Calculated properties

formula	symmetry	system	functional	remark	CBM effective mass [m_0]
hexagonal MgHCl	P6<sub>3</sub>/mmc	+2.25% (11-20) biaxial strain, out-of-plane dimension fixed	GGA-PBEsol	-	0.40
trigonal Hf<sub>2</sub>ZrSn<sub>2</sub>S<sub>10</sub>	P-3m1	-	optB88-vdW	-	0.64
orthorhombic W<sub>3</sub>MoS<sub>8</sub>	Imm2	-	optB86b-vdW	doubtful	0.58
triclinic C<sub>22</sub>H<sub>12</sub>O<sub>4</sub>	P-1	-	r²SCAN+D3(BJ)	doubtful: two programs disagree under rVV10	2.78
monoclinic TlInCl<sub>6</sub>	C2	-3.6% isotropic strain within the (001) plane	r²SCAN+D3(BJ)	-	0.82
cubic Cs<sub>2</sub>LiNF<sub>6</sub>	Fm-3m	under 6 GPa pressure	WC	-	1.81
triclinic C<sub>6</sub>H<sub>12</sub>Se<sub>2</sub>	P-1	-	TASK	doubtful	3.42
monoclinic C<sub>4</sub>H<sub>10</sub>Se	P2<sub>1</sub>	under 3 GPa pressure	r²SCAN+D3(BJ)	-	0.95
tetragonal LaYO<sub>2</sub>Te	I4mm	-0.8% isotropic strain within the (001) plane	r²SCAN	-	4.15
tetragonal Ba<sub>5</sub>Sb<sub>2</sub>OTe	P4/mmm	-	MVS	-	0.29
monoclinic C<sub>6</sub>H<sub>6</sub>Se<sub>6</sub>	P2<sub>1</sub>/c	using the C<sub>6</sub>H<sub>6</sub>S<sub>6</sub> cell parameters	HSE06+D3(BJ)	doubtful	1.19
triclinic C<sub>8</sub>H<sub>5</sub>ClN<sub>4</sub>	P-1	under 4.5 GPa pressure	HSE06+D3(BJ)	doubtful: the cell isn't fully relaxed	1.14